Simulation summary

- gaseous Ge(OH)(iPr-amd), name: (N,N'-diisopropylacetamidinato)(hydroxo)germanium: G0W0@ωB97X-D3(BJ)//ωB97X-D3(BJ) binding energy of occupied level 1 counted down from the HOMO, degenerate levels counted once 8.2 eV, binding energy of occupied level 2 counted down from the HOMO, degenerate levels counted once 8.3 eV, binding energy of occupied level 3 counted down from the HOMO, degenerate levels counted once 10.2 eV, binding energy of occupied level 4 counted down from the HOMO, degenerate levels counted once 10.6 eV, binding energy of occupied level 5 counted down from the HOMO, degenerate levels counted once 11.6 eV, binding energy of occupied level 6 counted down from the HOMO, degenerate levels counted once 11.8 eV
- rock-salt TaC (Fm-3m), Cu on Ta's site: DFT (PBEsol) (remark: not checked against measurements) change in defect formation energy at -1.5% volumetric strain under hydrostatic deformation -27 meV, change in defect formation energy at +1.5% volumetric strain under hydrostatic deformation 15 meV, ΔEf at -2% biaxial strain in the (001) plane -172 meV, ΔEf at +2% biaxial strain in the (001) plane -60 meV, ΔE^f (σ ∥ [100], ε = -1%) -30 meV, ΔE^f (σ ∥ [100], ε = +1%) -8 meV
- bare monoclinic ZrO2(001), surface Zr atom (bonded to 6 O, and to Cl of the adsorbate; 1.1 Å below the adsorbate-free surface's top heavy atom) beside reacted SiMe3Cl (split into C3H9Si (on O) and Cl (on Zr)), coverage 0.93 per nm²: HSE06 ΔSCF on r2SCAN+rVV10 geometries (remark: its lab check passed, but had no case like this; the surface is metastable, as it has a lower form; other products may be lower; less sure for a transition metal in a compound) Zr 3d5/2 relative binding energy (substrate line set to zero) -0.14 eV
- Li+V co-substituted rocksalt AlN (cation-site fractions: 12.5% Li, 12.5% V), cell and ions relaxed to zero stress, single Al₃₆Li₆V₆N₄₈ SQS cell: HSE06 on r2SCAN+rVV10 geometries (remark: this method missed its lab check) computed VBM–CBM gap (counting any defect levels) 1.4 eV
- beta-gallia, complex formed by a gallium monovacancy and a sulfur-on-oxygen substitution, Ga site with 4 O neighbours at a mean 1.84 Å and O site with 3 Ga neighbours at a mean 1.87 Å, magnetic moment 1 μ_B at q = 0 and 0 μ_B at q = -1: DD-r2SCAN + one-dimensional multiphonon theory with HSE06 coupling (remark: the same atoms are lower as another defect; such values missed their lab check badly, and real capture can be far faster) direct multiphonon electron capture cross-section at 300 K, charge state 0 7.4e-17 cm²
- N_O near the a-HfO₂/a-SiO₂ interface, layer: amorphous HfO₂, distance from interface 1: 1.3 Å, bonded atoms: 3 Hf: DFT (r2SCAN) (remark: one site in one model; includes a wider rearrangement of the stack; not converged with the cell's size; the same calculation in HSE06 missed its lab check) effective correlation energy U for defect charge q = +1 -0.58 eV, effective correlation energy U for defect charge q = 0 0.08 eV
- OH-terminated amorphous HfO₂ (6.7 OH nm⁻²), Al atom (in CH4AlO; bonded to O and C, and to 2 O of the surface) of the adsorbed product of the step O-AlMe2* + H2O → O-AlMe(OH)* + CH4 (earlier: AlMe3 monomer binds at O-H and loses Me as CH4), areal coverage of 0.84 per square nanometer: r2SCAN on r2SCAN+rVV10 geometries (remark: one small patch, and a learned potential made the glass; the product may have lower forms) Al Bader charge (ground state) 2.41 e, net Bader charge of the core-ionized aluminum atom, core-hole charge included 2.73 e, ΔN_Bader of the adsorbate (core-hole state minus ground state, overestimates charge transfer) 0.32
- the gas-phase protolysis Pt(acac)2 + (CH3)2NNH2 → Pt(CH3N(CH3)NH)(acac) + Hacac, Hacac: acetylacetone (enol), acac: acetylacetonate: transition-state theory with Eckart tunneling on ωB97M-V//ωB97X-D3(BJ) (remark: this method missed its lab check on rates; part of the path wasn't followed, so the barrier may be higher) decadic logarithm of the reaction rate constant in cm³ per molecule per second at 100 °C in the high-pressure limit -28.0, decadic logarithm of the reaction rate constant in cm³ per molecule per second at 200 °C in the high-pressure limit -25.3, decadic logarithm of the reaction rate constant in cm³ per molecule per second at 300 °C in the high-pressure limit -23.5, decadic logarithm of the reaction rate constant in cm³ per molecule per second at 400 °C in the high-pressure limit -22.3
- β-Si₃N₄(0001) with a mixed termination of 6.0 NH and 6.0 Cl per nm², etch step (*N)2(*NH)SiCl + H2O(g) → (*N)2SiCl(OH)···*NH2 (H2O adding across the Si-N back bond (to *NH)), A_cell = 1.50 nm²: r2SCAN+rVV10 (remark: not checked against measurements) pre-reaction adsorption energy (negative = favorable) -0.17 eV, reaction energy from separated reactants to product at the most favorable site found 1.42 eV
- iridium monosilicide (Pnma, orthorhombic), calcium-on-silicon substitution, element-rich limits at μi = μi(pure element) or where a vacancy formation energy reaches zero, other compounds neglected: DFT (r2SCAN) (remark: not checked against measurements; may not be converged with the cell's size) defect formation energy of dissolved Ca, Ir-rich chemical potentials, bulk Ca reference 1.29 eV, defect formation energy of dissolved Ca, Si-rich chemical potentials, bulk Ca reference 2.75 eV
- amorphous Ga-Zn-O with Ga:Zn = 1:1, O atom (bonded to 2 Ga and 1 Zn; 2.78 Å from the defect) at interstitial H (charge +1; as a hydroxyl; nearest metals Zn at 2.2 Å, Zn at 2.5 Å, Ga at 2.7 Å, Zn at 2.7 Å and Ga at 2.8 Å): LAK on r2SCAN geometries (remark: such values missed their lab check; a learned potential made the glass; includes a lasting rearrangement of the glass) C_Q(¹⁷O) 5.95 MHz
- carbon (Fd3̄m, cubic), Al on C's site at the 90° Shockley partial, Burgers vector 1/6⟨112⟩, line along ⟨110⟩, glide plane (111), core structure: glide set, with the double-period reconstruction, one defect per 10.1 Å of line: HSE06 on r2SCAN geometries (remark: the same calculation in r2SCAN missed its lab check in Si) dislocation binding energy of the defect with charge -1, positive if attractive 3.51 eV, dislocation binding energy of the defect with charge 0, positive if attractive 3.62 eV